Within r2SCAN, TiVC2 [R-3m] is found to have a bulk modulus B of 293 GPa.